Simulation summary

## ScTe₃(010) surface [Cmcm]
r2SCAN+rVV10 results
E_surf: 0.19 J m-2

## Ca₂AlSbO₆(110) surface [P2₁/c]
r²SCAN results
E_surf: 1.52 J m-2

## Li₄Al₈Nb₃VN₁₆(10-2) surface [P2₁]
r²SCAN results
remark: perhaps lowered by a distortion
E_surf: 1.80 J m-2

## OsGe₂(10-1) surface [C2/m]
r²SCAN results
E_surf: 1.24 J m-2

## MgMnTi2O6 [R3], (10-14) surface
r2SCAN+U results
E_surf: 1.09 J m-2

## PbS2 [P-3m1], (11-21) surface
r2SCAN+rVV10 results
E_surf: 0.31 J m-2

## NaIn5Te8 [I-4m2], (112) surface
r2SCAN+rVV10 results
remark: may be polar
E_surf: 0.45 J m-2

## CoGaGe(211) surface [F-43m], treated as non-magnetic
r²SCAN results
E_surf: 1.41 J m-2

## OsB(10-11) surface [P-6m2]
PBEsol results
E_surf: 3.63 J m-2

## Ag₂ZnGeTe₄(213) surface [I-4]
r2SCAN+rVV10 results
remark: may be polar
E_surf: 0.49 J m-2

## BeSi₄S₉(101) surface [P4₂/mnm]
r²SCAN results
E_surf: 0.09 J m-2

## Zr₅Zn₄(107) surface [I4/mmm]
r²SCAN results
E_surf: 1.86 J m-2